| Crystal | Space group | Functional | Remark | Formation enthalpy [eV atom⁻¹] |
|---|---|---|---|---|
| orthorhombic ordered Cd0.4Zn0.6Se0.8Te0.2 | Imm2, orthorhombic | r2SCAN+D4+SOC | doubtful: it includes the strain energy of another functional's geometry | -0.72 |
| orthorhombic ordered Ca2In0.5Ga2.5Si | Imm2, orthorhombic | HSE06 | - | -0.42 |
| cubic Ta3Ru | Fm-3m, cubic | RPA@r2SCAN | - | -0.22 |
| tetragonal NbMo2Cu | P4/mmm, tetragonal | LDA | doubtful: it includes the strain energy of another functional's geometry | 0.16 |
| Zr3N2O3 | Cmcm | r2SCAN | - | -2.90 |
| rhombohedral In3Ga2B2Bi7 | R3m, rhombohedral | N12 | doubtful: it includes the strain energy of another functional's geometry | 0.44 |
| orthorhombic ordered CdSnS0.5SeTe0.5 | Pmm2, orthorhombic | PBEsol | - | -0.40 |
| hexagonal Mg3Y3PdSi2 | P-62m, hexagonal | optB86b-vdW | - | -0.71 |
| orthorhombic Ta2ZrSi6 | C222, orthorhombic | MS-B86bl | - | -0.46 |
| rhombohedral CaSnSe2 | R-3m, rhombohedral | BEEF-vdW | - | -1.23 |
| trigonal ordered In0.5Ga0.5S0.25Te0.75 | P3m1, trigonal | PET-OMAD-S+D3(BJ) (machine-learned potential) | - | -0.30 |
| rhombohedral Ga3AlN3As | R3m, rhombohedral | HSE06 | doubtful: it includes the strain energy of another functional's geometry | -0.38 |
| Ti2Fe | Cmcm | r2SCAN | - | -0.12 |
| monoclinic CuAg2C3N3Se2S | Cm, monoclinic | r2SCAN+D4 | doubtful: it includes the strain energy of another functional's geometry | 0.26 |
| tetragonal Hf2WIn | P4/mmm, tetragonal | rSCAN | - | -0.18 |
| tetragonal RbCs2OCl | P4/mbm, tetragonal | r2SCAN | - | -1.52 |